mTASK run on Cd1 O7 Zn6 (#44), neutral O vacancy (V_O) (site 2 of 4), supercell of 28 atoms finished: calculated largest eigenvalue gap in the neighborhood of the Fermi level = 1.462 eV, calculated electronic gap between occupied and empty levels = 1.462 eV
HSE06 run on La2 Nb1 O5 (#87), neutral La on the Nb site (La_Nb), supercell of 32 atoms finished: calculated largest eigenvalue gap in the neighborhood of the Fermi level = 2.649 eV, calculated electronic gap between occupied and empty levels = 2.649 eV
HSE06 run on Ge1 In1 S4 Y1 (#4), neutral In on the Y site (In_Y), supercell of 28 atoms finished: calculated largest eigenvalue gap in the neighborhood of the Fermi level = 1.541 eV, calculated electronic gap between occupied and empty levels = 1.541 eV
PBEsol run on zinc-blende CdS (F-43m) finished: calculated largest eigenvalue gap in the neighborhood of the Fermi level = 1.008 eV, calculated electronic gap between occupied and empty levels = 1.008 eV; vs measured: band gap 2.42 eV (sphalerite, 298 K)
DD-RSH-CAM run on Ba1 Pd2 S4 (#11) finished: calculated largest eigenvalue gap in the neighborhood of the Fermi level = 1.940 eV, calculated electronic gap between occupied and empty levels = 1.940 eV
PBEsol run on Ag3 K1 Na2 P2 (#166), Ni at the Ag position (Ni_Ag), 1 out of 12 (remark: doubtful: the moment doesn't fit the electron count, so bands are partly filled on this k-mesh) finished: calculated largest eigenvalue gap in the neighborhood of the Fermi level = 0.211 eV, calculated electronic gap between occupied and empty levels = 0.000 eV
HLE17 run on delafossite LaCuO₂ (#166), Cd at the Cu position (Cd_Cu), x_Cd = 25% finished: calculated largest eigenvalue gap in the neighborhood of the Fermi level = 1.712 eV, calculated electronic gap between occupied and empty levels = 0.360 eV
HISS run on Bi3 S1 Sb1 Te5 (#8), neutral Bi on the Te site (Bi_Te) (site 2 of 5), supercell of 30 atoms finished: calculated largest eigenvalue gap in the neighborhood of the Fermi level = 0.759 eV, calculated electronic gap between occupied and empty levels = 0.000 eV
r2SCANh run on Ge1 In1 O3 (#162), Pb at the Ge position (Pb_Ge), 1 out of 6 finished: calculated largest eigenvalue gap in the neighborhood of the Fermi level = 2.186 eV, calculated electronic gap between occupied and empty levels = 2.186 eV
CAM-B3LYP run on GaAlS3 (R32) finished: calculated largest eigenvalue gap in the neighborhood of the Fermi level = 5.194 eV, calculated electronic gap between occupied and empty levels = 5.194 eV
PBE0 run on hexagonal YGaO₃ (#185) finished: calculated largest eigenvalue gap in the neighborhood of the Fermi level = 5.482 eV, calculated electronic gap between occupied and empty levels = 5.482 eV
HSE06 run on Bi1 S6 Sb3 (#11), Ge at the Sb position (Ge_Sb) (site 1 of 3), 1 out of 12 finished: calculated largest eigenvalue gap in the neighborhood of the Fermi level = 1.338 eV, calculated electronic gap between occupied and empty levels = 0.000 eV
rSCAN run on Cu2 Mo1 Se4, ultrathin sheet finished: calculated largest eigenvalue gap in the neighborhood of the Fermi level = 1.066 eV, calculated electronic gap between occupied and empty levels = 1.066 eV
r2SCAN+rVV10 run on titanite-type CaGe2O5 (C2/c), Se substituting for O (site 1 of 3), 1 in 20 (remark: doubtful: the cell isn't fully relaxed) finished: calculated largest eigenvalue gap in the neighborhood of the Fermi level = 2.442 eV, calculated electronic gap between occupied and empty levels = 2.442 eV
HSE06 run on Al2 N6 Sc3 Y1 (#12), neutral Y on the Sc site (Y_Sc) (site 2 of 2), supercell of 36 atoms finished: calculated largest eigenvalue gap in the neighborhood of the Fermi level = 1.383 eV, calculated electronic gap between occupied and empty levels = 1.383 eV
revPBE0 run on AgCu2PS4 (Pmn21), Te substituting for Cu, 1 in 8 finished: calculated largest eigenvalue gap in the neighborhood of the Fermi level = 1.583 eV, calculated electronic gap between occupied and empty levels = 1.429 eV, net spin magnetisation per cell = 1 μ_B, maximum spin magnetic moment on a single atom = 0.285 μ_B